Computed values

## Cu12Zn6GeSi5Te12S12 (space group C2)
r2SCANh results
E_f: -0.5 eV per atom